Calculated properties

hcp Ru(0001) / 7 O atoms nm⁻² / hcp Ru(0001), listed from the bottom up, close-packed rows parallel; r²SCAN + Landauer transport (remark: this method missed its lab check on sharp joins of pure metals; an idealized interface; a lower structure may exist); specific resistance 0.438 fΩ m²; 1 − T̄ (T̄ = mean electron transmission probability) 42.7 %; ballistic Landauer conductance per unit area 0.9730 ×10¹⁵ S/m²
Σ75 (3 -4 0)/(2 -11 10) asymmetric GB (52.2°) of CsCl-type RhAl with Al occupying Rh sites, lowest arrangement found, 6.01 antisite atoms per nm²; r²SCAN + Landauer transport (remark: this method missed its lab check on pure metals' clean boundaries); specific resistance 4.86 fΩ m²; mean electron reflectivity seen from the (3 -4 0) grain 67.1 %; mean electron reflectivity seen from the (2 -11 10) grain 66.9 %; ballistic Landauer conductance per unit area 0.1380 ×10¹⁵ S/m²
junction of two C11b MoSi$_2$(110) leads separated by 3 atomic planes of Ta-terminated NaCl-type TaN(111), listed from the bottom up, matched at 3:7:3 surface cells, strained by up to 3.3%, each crystal's close-packed rows turned from the last one's by 19° then 19°; r²SCAN + Landauer transport (remark: this method missed its lab check on sharp joins of pure metals; an idealized interface; sensitive to the cell, as the crystal has few channels); specific resistance 17.6 fΩ m²; 1 − T̄ (T̄ = mean electron transmission probability) 67.3 %; ballistic Landauer conductance per unit area 0.03829 ×10¹⁵ S/m²
Rh/H/Rh sandwich with fcc (111) leads and an H coverage of 3.6 atoms/nm², listed from the bottom up, close-packed rows parallel, the two leads aligned; PBEsol + Landauer transport (remark: the same calculation in r2SCAN missed its lab check on sharp joins of pure metals; an idealized interface); specific resistance 0.0232 fΩ m²; 1 − T̄ (T̄ = mean electron transmission probability) 4.87 %; ballistic Landauer conductance per unit area 2.093 ×10¹⁵ S/m²
the fcc Cu(111) / one sheet of 2H-TaS2 / fcc Cu(111) junction, listed from the bottom up, matched at 12:7:12 surface cells, strained by up to 0.4%, each crystal's close-packed rows turned from the last one's by 11° then 11°, the two leads aligned, taking the sheet's zigzag rows; LAK + Landauer transport (remark: the same calculation in r2SCAN missed its lab check on sharp joins of pure metals; an idealized interface); specific resistance 9.06 fΩ m²; 1 − T̄ (T̄ = mean electron transmission probability) 91.1 %; ballistic Landauer conductance per unit area 0.1005 ×10¹⁵ S/m²
the Σ9 (771)/(-5-57)[1-10] asymmetric tilt grain boundary in rock-salt TiN; LAK + Landauer transport (remark: the same calculation in r2SCAN missed its lab check on pure metals' clean boundaries; a lower structure may exist); specific resistance 1.41 fΩ m²; mean electron reflectivity seen from the (771) grain 63.9 %; mean electron reflectivity seen from the (-5-57) grain 65.2 %; ballistic Landauer conductance per unit area 0.4573 ×10¹⁵ S/m²
the Σ9 (114)[1-10] symmetric tilt grain boundary in rock-salt TiC; PBEsol + Landauer transport (remark: the same calculation in r2SCAN missed its lab check on pure metals' clean boundaries); specific resistance 8.87 fΩ m²; 1 − T̄ (T̄ = mean electron transmission probability) 73.7 %; ballistic Landauer conductance per unit area 0.08308 ×10¹⁵ S/m²
junction of (111)-oriented fcc copper with (100)-oriented I4/mmm-phase Al$_4$Ca, listed from the bottom up, matched at 26:3 surface cells, strained by up to 2%, each crystal's close-packed rows turned from the last one's by 8°; PBEsol + Landauer transport (remark: the same calculation in r2SCAN missed its lab check on sharp joins of pure metals; an idealized interface); specific resistance 2.18 fΩ m²; mean electron reflectivity seen from the lower Cu 76.3 %; mean reflection probability, electrons incident from upper Al$_4$Ca 38.7 %; ballistic Landauer conductance per unit area 0.2642 ×10¹⁵ S/m²
the Ti-terminated rock-salt TiN(111) / Al-terminated θ-CuAl2(110) junction, listed from the bottom up, matched at 19:7 surface cells, strained by up to 1.4%, each crystal's close-packed rows turned from the last one's by 10°; LAK + Landauer transport (remark: the same calculation in r2SCAN missed its lab check on sharp joins of pure metals; an idealized interface; may not be converged); specific resistance 2.15 fΩ m²; average interface reflection coefficient for electrons coming from the TiN below 75.5 %; mean reflection probability, electrons incident from upper CuAl$_2$ 63.7 %; ballistic Landauer conductance per unit area 0.3231 ×10¹⁵ S/m²
Σ21 (541)[-111] symmetric tilt grain boundary in bcc Ta; r²SCAN + Landauer transport (remark: this method missed its lab check); specific resistance 0.575 fΩ m²; 1 − T̄ (T̄ = mean electron transmission probability) 49.7 %; ballistic Landauer conductance per unit area 0.8637 ×10¹⁵ S/m²
Σ43 (556)[1-10] symmetric tilt grain boundary in bcc W; r²SCAN + Landauer transport (remark: this method missed its lab check; may not be converged); specific resistance 1.23 fΩ m²; 1 − T̄ (T̄ = mean electron transmission probability) 50.9 %; ballistic Landauer conductance per unit area 0.4141 ×10¹⁵ S/m²
the (32-52) twin boundary in WC-type WC; r²SCAN + Landauer transport (remark: this method missed its lab check on pure metals' clean boundaries); specific resistance 5.33 fΩ m²; 1 − T̄ (T̄ = mean electron transmission probability) 59.3 %; ballistic Landauer conductance per unit area 0.1113 ×10¹⁵ S/m²
fcc Cu(111) / D022 Al3V(112) junction, listed from the bottom up, matched at 19:4 surface cells, strained by up to 2%, each crystal's close-packed rows turned from the last one's by 23°; r²SCAN + Landauer transport (remark: this method missed its lab check on sharp joins of pure metals; an idealized interface; sensitive to the cell, as the crystal has few channels); specific resistance 17.9 fΩ m²; mean electron reflectivity seen from the lower Cu 96.3 %; mean reflection probability, electrons incident from upper Al$_3$V 51.1 %; ballistic Landauer conductance per unit area 0.04116 ×10¹⁵ S/m²
Σ31 (651)[-111] symmetric tilt grain boundary in CsCl-type NiAl; PBEsol + Landauer transport (remark: the same calculation in r2SCAN missed its lab check on pure metals' clean boundaries; a lower structure may exist; may depend on the cell's size); specific resistance 0.495 fΩ m²; 1 − T̄ (T̄ = mean electron transmission probability) 34.0 %; ballistic Landauer conductance per unit area 0.6875 ×10¹⁵ S/m²
(30-32)[1-210] symmetric tilt grain boundary of hcp Re; PBEsol + Landauer transport (remark: the same calculation in r2SCAN missed its lab check); specific resistance 1.06 fΩ m²; 1 − T̄ (T̄ = mean electron transmission probability) 56.1 %; ballistic Landauer conductance per unit area 0.5279 ×10¹⁵ S/m²
Σ3 (110)‖(114)[1-10] asymmetric tilt grain boundary in CsCl-type RuAl; LAK + Landauer transport (remark: the same calculation in r2SCAN missed its lab check on pure metals' clean boundaries); specific resistance 1.39 fΩ m²; mean electron reflectivity seen from the (110) grain 65.7 %; mean electron reflectivity seen from the (114) grain 64.3 %; ballistic Landauer conductance per unit area 0.4665 ×10¹⁵ S/m²